DFT results

DFT (r2SCAN) gives the (10-11) surface plane of La4ZnAl2 (space group No. 166) (4.5 Å thick film) a DOS within ~0.2 eV of E_F of 1.354 states/eV per atom.
HISS predicts that the (0001) surface plane of Pd2TeSe6 (space group No. 162) (9.7 Å thick film) has a DOS within ~0.2 eV of E_F of 0.226 states/eV per atom.
DFT (LDA) gives CaLa2Cu3 (space group No. 123) a DOS within ~0.2 eV of E_F of 0.902 states/eV per atom.
r2SCAN+rVV10 predicts that the (10-10) surface plane of IrNi (space group No. 166) (4.6 Å thick film) has a DOS within ~0.2 eV of E_F of 1.739 states/eV per atom.